Relaxed structures from a DFT study of the aqueous equilibrium [Co(C2H8N2)(H2O)4]³⁺ + C2H8N2 ⇌ [Co(C2H8N2)2(H2O)2]³⁺ + 2 H2O; ligand, in any protonation state: ethylenediamine

They can include metastable forms and fragments. Learned potentials proposed many of the starting structures.

A dissolved species (4 C, 1 Co, 20 H, 4 N and 2 O atoms, charge +3, singlet), relaxed in B3LYP-D4 in a continuum of water:
31
pbc="F F F"
Co -0.245 -0.231 0.353
N -1.965 0.385 -0.376
C -1.832 1.772 -0.893
C -0.872 2.494 0.029
N 0.324 1.618 0.182
H -2.635 0.359 0.4
H -2.336 -0.239 -1.099
H -1.426 1.718 -1.913
H -2.811 2.27 -0.932
H -1.314 2.636 1.024
H -0.575 3.474 -0.369
H 0.868 1.905 1.004
H 0.949 1.741 -0.621
N 1.504 -0.832 1.03
C 2.194 -1.618 -0.027
C 1.902 -0.934 -1.346
N 0.432 -0.701 -1.402
H 2.08 -0.028 1.303
H 1.387 -1.391 1.882
H 1.779 -2.636 -0.017
H 3.274 -1.678 0.171
H 2.404 0.043 -1.4
H 2.224 -1.539 -2.204
H -0.048 -1.562 -1.686
H 0.21 -0.004 -2.122
O -1.017 -2.033 0.635
O -0.912 0.184 2.171
H -1.596 -2.388 -0.063
H -0.423 -2.764 0.877
H -0.291 0.6 2.793
H -1.236 -0.62 2.615

A dissolved species (4 C, 1 Co, 20 H, 4 N and 2 O atoms, charge +3, singlet), relaxed in B3LYP-D4 in a continuum of water:
31
pbc="F F F"
Co 0.183 -0.196 -0.38
N -0.603 1.229 -1.487
C -2.084 1.188 -1.359
C -2.39 0.882 0.093
N -1.553 -0.288 0.479
H -0.25 2.148 -1.201
H -0.325 1.112 -2.467
H -2.458 0.389 -2.013
H -2.529 2.141 -1.675
H -3.454 0.655 0.25
H -2.114 1.726 0.74
H -1.998 -1.155 0.156
H -1.5 -0.363 1.5
N 0.857 1.049 0.944
C 1.29 0.324 2.171
C 1.905 -0.985 1.722
N 0.951 -1.603 0.763
H 0.195 1.793 1.186
H 1.664 1.516 0.514
H 2 0.937 2.745
H 0.401 0.147 2.793
H 2.851 -0.81 1.192
H 2.095 -1.656 2.571
H 1.423 -2.31 0.189
H 0.213 -2.1 1.271
O -0.464 -1.497 -1.725
O 1.933 -0.074 -1.298
H 0.066 -1.533 -2.541
H -0.557 -2.42 -1.431
H 2.031 0.641 -1.951
H 2.221 -0.885 -1.752

A dissolved species (4 C, 1 Co, 20 H, 4 N and 2 O atoms, charge +3, singlet), relaxed in B3LYP-D4 in a continuum of water:
31
pbc="F F F"
Co -0.176 -0.259 0.344
N 1.374 -0.446 -0.809
C 1.152 -1.565 -1.768
C -0.291 -1.482 -2.219
N -1.121 -1.352 -0.992
H 2.216 -0.626 -0.25
H 1.561 0.421 -1.324
H 1.852 -1.486 -2.611
H 1.344 -2.506 -1.236
H -0.457 -0.59 -2.84
H -0.587 -2.369 -2.797
H -1.272 -2.275 -0.57
H -2.05 -0.985 -1.221
N 0.768 0.888 1.637
C 0.253 2.278 1.517
C 0.042 2.541 0.04
N -0.732 1.391 -0.505
H 0.638 0.534 2.59
H 1.779 0.871 1.467
H 0.958 2.995 1.96
H -0.698 2.335 2.063
H 1.004 2.584 -0.492
H -0.498 3.482 -0.138
H -1.727 1.504 -0.284
H -0.666 1.371 -1.528
O -1.787 -0.133 1.492
O 0.379 -1.928 1.256
H -1.665 -0.408 2.418
H -2.575 -0.612 1.181
H -0.259 -2.257 1.914
H 1.241 -1.919 1.707

A dissolved species (4 C, 1 Co, 20 H, 4 N and 2 O atoms, charge +3, singlet), relaxed in B3LYP-D4 in a continuum of water:
31
pbc="F F F"
Co -0.046 0.094 -0.453
N -1.251 -1.459 -0.574
C -2.444 -1.213 0.279
C -1.948 -0.535 1.54
N -1.069 0.59 1.116
H -0.771 -2.312 -0.27
H -1.528 -1.628 -1.547
H -2.965 -2.155 0.504
H -3.128 -0.556 -0.275
H -2.776 -0.158 2.157
H -1.347 -1.226 2.147
H -1.64 1.393 0.831
H -0.494 0.908 1.903
N 1.274 -0.871 0.59
C 2.557 -0.113 0.596
C 2.205 1.352 0.746
N 1.149 1.646 -0.258
H 0.951 -1.013 1.553
H 1.422 -1.81 0.204
H 3.202 -0.467 1.412
H 3.062 -0.3 -0.36
H 1.792 1.555 1.745
H 3.08 1.998 0.592
H 1.574 1.81 -1.177
H 0.647 2.506 -0.015
O 0.945 -0.408 -2.094
O -1.332 1.147 -1.537
H 1.093 -1.357 -2.25
H 0.536 -0.069 -2.909
H -1.757 0.676 -2.276
H -0.992 1.974 -1.922

A dissolved species (4 C, 1 Co, 20 H, 4 N and 2 O atoms, charge +3, singlet), relaxed in B3LYP-D4 in a continuum of water:
31
pbc="F F F"
Co -0.159 -0.444 -0.12
N 0.518 -1.091 1.61
C 0.388 -0.011 2.623
C -0.922 0.696 2.342
N -0.946 1.016 0.887
H -0.048 -1.901 1.884
H 1.486 -1.426 1.559
H 1.239 0.675 2.502
H 0.416 -0.424 3.641
H -1.773 0.036 2.555
H -1.029 1.615 2.935
H -1.912 1.167 0.576
H -0.457 1.9 0.713
N 1.489 0.516 -0.479
C 1.512 0.962 -1.901
C 0.105 1.393 -2.257
N -0.802 0.297 -1.826
H 1.595 1.323 0.145
H 2.292 -0.092 -0.286
H 2.237 1.777 -2.03
H 1.826 0.109 -2.516
H -0.178 2.304 -1.71
H 0 1.586 -3.334
H -1.771 0.626 -1.777
H -0.792 -0.461 -2.516
O -1.839 -1.443 0.2
O 0.619 -1.968 -1.114
H -1.756 -2.412 0.158
H -2.598 -1.22 -0.366
H 1.292 -2.493 -0.647
H -0.031 -2.61 -1.449

A dissolved species (4 C, 1 Co, 24 H, 4 N and 4 O atoms, charge +3, quintet), relaxed in B3LYP-D4 in a continuum of water:
37
pbc="F F F"
Co 0.769 0.183 0.952
N 0.182 2.236 0.681
C -0.624 2.83 -0.41
C -2.098 2.468 -0.365
N -2.382 1.083 -0.836
H 1.099 2.691 0.679
H -0.239 2.485 1.581
H -0.565 3.928 -0.341
H -0.185 2.546 -1.379
H -2.656 3.156 -1.015
H -2.498 2.556 0.655
H -1.879 0.362 -0.236
H -3.388 0.883 -0.799
N 1.172 -0.107 -1.13
C 1.501 -1.429 -1.71
C 0.284 -2.3 -1.969
N -0.376 -2.787 -0.726
H 0.418 0.319 -1.678
H 1.979 0.51 -1.26
H 2.216 -1.94 -1.05
H 1.996 -1.286 -2.684
H -0.474 -1.753 -2.547
H 0.592 -3.18 -2.548
H 0.279 -3.313 -0.134
H -0.735 -1.983 -0.137
O 0.195 0.467 3.093
O -0.964 -0.578 0.742
O 2.457 0.731 1.383
O 1.412 -1.911 1.454
H -2.082 0.95 -1.81
H -1.164 -3.406 -0.951
H -0.23 -0.303 3.506
H 0.982 0.641 3.635
H -1.47 -0.764 1.548
H 3.007 0.191 1.973
H 1.091 -2.159 2.337
H 2.376 -2.02 1.496

A dissolved species (4 C, 1 Co, 22 H, 4 N and 3 O atoms, charge +3, quintet), relaxed in B3LYP-D4 in a continuum of water:
34
pbc="F F F"
Co 0.18 0.354 -1.191
N 0.676 -2.1 1.452
C 2.081 -2.04 0.951
C 2.566 -0.628 0.662
N 2.145 -0.098 -0.66
H 0.567 -1.562 2.322
H 0.406 -3.069 1.66
H 2.716 -2.482 1.73
H 2.139 -2.676 0.057
H 2.239 0.067 1.449
H 3.666 -0.653 0.689
H 2.63 0.794 -0.811
H 2.495 -0.722 -1.395
N -0.136 1.513 0.567
C -1.336 2.374 0.688
C -2.62 1.739 0.178
N -2.911 0.425 0.821
H 0.694 2.103 0.675
H -0.098 0.857 1.353
H -1.462 2.678 1.74
H -1.168 3.283 0.095
H -2.582 1.558 -0.905
H -3.459 2.414 0.387
H -3.854 0.098 0.575
H -2.864 0.472 1.848
O 0.136 1.741 -2.319
O 0.387 -0.998 -2.932
O -0.934 -0.968 -0.482
H -0.012 -1.718 0.749
H -0.532 1.793 -3.025
H 0.646 -1.91 -2.718
H 1.044 -0.69 -3.578
H -1.221 -1.656 -1.104
H -2.226 -0.293 0.471

A dissolved species (4 C, 1 Co, 22 H, 4 N and 3 O atoms, charge +3, quintet), relaxed in B3LYP-D4 in a continuum of water:
34
pbc="F F F"
Co -0.31 1.003 -0.329
N 2.609 -3.144 0.415
C 2.822 -2.198 -0.725
C 1.617 -1.307 -0.99
N 1.369 -0.271 0.03
H 3.417 -3.772 0.527
H 2.482 -2.661 1.316
H 3.021 -2.815 -1.61
H 3.719 -1.608 -0.493
H 1.79 -0.805 -1.95
H 0.709 -1.918 -1.098
H 2.199 0.32 0.138
H 1.2 -0.69 0.949
N -1.644 -0.555 0.193
C -2.915 0.023 0.685
C -3.243 1.261 -0.136
N -2.08 2.172 -0.109
H -1.25 -1.211 0.873
H -1.8 -1.087 -0.668
H -2.776 0.292 1.743
H -3.734 -0.71 0.624
H -3.43 0.982 -1.183
H -4.148 1.75 0.255
H -2.028 2.669 0.784
H -2.151 2.881 -0.842
O -0.375 0.857 -2.118
O 0.901 2.757 -0.353
O -0.159 1.37 1.856
H -0.434 1.664 -2.659
H 0.707 1.717 2.128
H 0.61 3.482 0.225
H 1.781 -3.739 0.266
H -0.335 0.624 2.453
H 1.855 2.666 -0.195

A dissolved species (4 C, 1 Co, 20 H, 4 N and 2 O atoms, charge +3, quintet), relaxed in B3LYP-D4 in a continuum of water:
31
pbc="F F F"
Co -0.441 -0.399 0.261
N 0.365 -0.225 -1.706
C 1.346 -1.306 -1.952
C 2.186 -1.461 -0.698
N 1.261 -1.633 0.444
H 0.813 0.693 -1.788
H -0.387 -0.247 -2.402
H 1.975 -1.08 -2.826
H 0.787 -2.231 -2.157
H 2.783 -0.556 -0.517
H 2.87 -2.319 -0.778
H 0.876 -2.585 0.465
H 1.729 -1.482 1.342
N -1.705 1.233 -0.173
C -1.007 2.526 0.002
C -0.131 2.412 1.235
N 0.709 1.201 1.082
H -2.115 1.142 -1.108
H -2.476 1.138 0.5
H -0.396 2.703 -0.895
H -1.73 3.349 0.1
H -0.75 2.283 2.135
H 0.489 3.311 1.365
H 1.118 0.924 1.98
H 1.492 1.386 0.448
O -1.788 -1.755 -0.438
O -1.103 -0.871 2.127
H -1.526 -1.729 2.304
H -2.041 -1.812 -1.375
H -2.571 -1.996 0.086
H -0.63 -0.613 2.936

A dissolved species with 12 outer waters (4 C, 1 Co, 44 H, 4 N and 14 O atoms, charge +3, singlet), relaxed in B3LYP-D4 in a continuum of water:
67
pbc="F F F"
Co -0.057 0.336 -1.034
N 1.158 0.601 -2.531
C 0.778 -0.317 -3.633
C -0.738 -0.31 -3.712
N -1.248 -0.539 -2.339
H 2.13 0.447 -2.218
H 1.125 1.568 -2.868
H 1.237 0.003 -4.58
H 1.149 -1.32 -3.385
H -1.1 0.671 -4.053
H -1.113 -1.076 -4.406
H -1.252 -1.543 -2.133
H -2.224 -0.225 -2.236
N 1.116 1.272 0.237
C 0.543 2.604 0.545
C -0.059 3.146 -0.737
N -0.905 2.068 -1.313
H 1.215 0.727 1.097
H 2.063 1.346 -0.155
H 1.312 3.28 0.947
H -0.236 2.471 1.307
H 0.728 3.39 -1.465
H -0.656 4.052 -0.557
H -1.797 2.014 -0.811
H -1.132 2.273 -2.29
O -1.332 0.04 0.398
O 0.83 -1.374 -0.702
H -0.998 -0.142 1.327
H -1.984 -0.68 0.229
H 0.188 -2.095 -0.46
H 1.513 -1.371 0.032
O 2.655 -1.572 1.209
H 3.471 -1.765 0.698
H 2.869 -0.771 1.754
O -4.217 1.562 0.805
H -3.967 0.88 1.47
H -3.537 2.248 0.885
O -0.928 -3.265 0.021
H -0.988 -4.091 -0.482
H -1.831 -2.866 0.013
O 3.734 0.688 -1.164
H 4.404 1.239 -1.596
H 4.194 -0.15 -0.938
O -4.044 0.164 -1.553
H -4.14 0.755 -0.763
H -4.87 0.251 -2.051
O -3.284 -1.885 0.133
H -3.588 -1.559 1.009
H -3.721 -1.311 -0.538
O -0.778 -0.529 2.884
H -0.192 0.138 3.31
H -0.272 -1.381 2.833
O -3.551 -0.528 2.554
H -4.07 -0.69 3.357
H -2.607 -0.533 2.833
O 4.875 -1.774 -0.447
H 4.889 -2.456 -1.137
H 5.763 -1.79 -0.056
O 3.253 0.615 2.728
H 2.436 0.97 3.148
H 3.575 1.333 2.163
O 0.513 -2.891 2.425
H 1.35 -2.549 2.04
H -0.021 -3.141 1.641
O 0.876 1.457 3.89
H 0.923 1.556 4.855
H 0.575 2.321 3.562

A dissolved species with 12 outer waters (4 C, 1 Co, 44 H, 4 N and 14 O atoms, charge +3, singlet), relaxed in B3LYP-D4 in a continuum of water:
67
pbc="F F F"
Co 0.303 0.34 0.033
N -1.512 0.895 -0.472
C -1.483 2.226 -1.127
C -0.346 3.01 -0.497
N 0.845 2.127 -0.504
H -2.051 0.935 0.396
H -1.98 0.204 -1.066
H -1.296 2.072 -2.197
H -2.447 2.742 -1.013
H -0.58 3.273 0.543
H -0.141 3.937 -1.053
H 1.595 2.492 0.102
H 1.223 2.105 -1.463
N 2.127 -0.229 0.498
C 2.591 -1.208 -0.512
C 2.141 -0.681 -1.86
N 0.698 -0.343 -1.752
H 2.757 0.581 0.528
H 2.144 -0.637 1.436
H 2.119 -2.175 -0.293
H 3.682 -1.333 -0.469
H 2.688 0.238 -2.111
H 2.306 -1.414 -2.662
H 0.134 -1.19 -1.904
H 0.458 0.331 -2.489
O -0.429 -1.403 0.592
O -0.024 1.039 1.842
H -0.578 -2.06 -0.159
H 0.057 -1.844 1.337
H 0.786 1.297 2.364
H -0.531 0.446 2.454
O 2.13 1.597 3.324
H 2.468 0.701 3.597
H 1.966 2.089 4.142
O -0.508 4.208 -4.055
H -1.386 3.928 -4.358
H -0.681 4.684 -3.226
O 3.279 2.596 1.061
H 2.992 2.362 1.974
H 3.893 3.339 1.153
O -4.631 -0.447 -0.36
H -4.58 0.521 -0.373
H -4.084 -0.724 0.413
O -3.268 -1.641 -2.42
H -3.087 -0.972 -3.097
H -3.775 -1.166 -1.714
O 1.103 2.041 -3.444
H 0.54 2.809 -3.702
H 1.877 2.081 -4.024
O 0.703 -2.225 2.889
H 0.602 -3.153 3.152
H -0.015 -1.733 3.357
O -3.016 -1.41 1.673
H -3.295 -2.33 1.798
H -2.144 -1.464 1.218
O -0.953 -2.773 -1.536
H -0.968 -3.756 -1.613
H -1.826 -2.432 -1.858
O -0.991 -5.518 -1.773
H -1.203 -5.973 -0.943
H -0.138 -5.892 -2.044
O 2.901 -0.909 3.949
H 3.704 -1.206 3.494
H 2.174 -1.466 3.582
O -1.311 -0.544 3.634
H -1.617 -0.155 4.467
H -2.112 -0.842 3.142
